Simulation summary

We ran r2SCAN+rVV10 on the (10-11) surface of ordered AlSb₀.₅As₀.₅ (R3m) and found that its surface energy γ is 0.9 J m-2.
We ran r2SCAN on the (210) surface of ThCu₂Cs₂S₄ (Pbam) (remark: may be polar) and found that its surface energy γ is 0.3 J m-2.
When the (121) surface of ordered Ta₀.₅Nb₀.₅B (Pmn2₁) is calculated with r2SCAN, the surface energy γ is 3.4 J m-2.
When the (01-15) surface of RuRh₃O₆ (R3) is calculated with r2SCAN (remark: may be polar), the surface energy γ is 1.7 J m-2.
When the (111) surface of Pb2Pa2O7 (Fd-3m) is calculated with r2SCAN+rVV10, the surface energy γ is 0.9 J m-2.
When the (0001) surface of Ni₃Th (R-3m) (no spin) is calculated with r2SCAN+rVV10, the surface energy γ is 1.7 J m-2.
We ran r2SCAN+rVV10 on the (0001) surface of Li₂TeCl₆ (P-31m) and found that its surface energy γ is 0.1 J m-2.
We ran r2SCAN on the (0001) surface of NbKS₂ (P6₃/mmc) (remark: may be polar) and found that its surface energy γ is 1.2 J m-2.
We ran r2SCAN on the (120) surface of ordered Sn₀.₀₂₅Ge₀.₆₂₅Si₀.₃₅ (P-4) (remark: may be polar) and found that its surface energy γ is 1.3 J m-2.
We ran r2SCAN+rVV10 on the (11-1) surface of HfCu₂I₆ (P-1) and found that its surface energy γ is 0.1 J m-2.
We ran r2SCAN on the (0001) surface of HfMgS₂ (P6₃/mmc) (remark: may be polar) and found that its surface energy γ is 1.2 J m-2.
When the (010) surface of CrNa₃O₄ (Pmn2₁) is calculated with r2SCAN, the surface energy γ is 0.4 J m-2.
We ran r2SCAN on the (10-11) surface of Zr₄ZnN₃ (P6₃/mmc) and found that its surface energy γ is 1.9 J m-2.
When the (001) surface of V₁₆PtAg₈Ca₃O₄₈ (P4) is calculated with r2SCAN (remark: perhaps lowered by a distortion), the surface energy γ is 0.8 J m-2.
When the (01-18) surface of Ga₄Ni₃ (R-3m) (no spin) is calculated with r2SCAN, the surface energy γ is 1.2 J m-2.
We ran r2SCAN+rVV10 on the (01-11) surface of Cu₂Ag₂Te₃I₂ (P-3m1) (remark: perhaps lowered by a distortion) and found that its surface energy γ is 0.1 J m-2.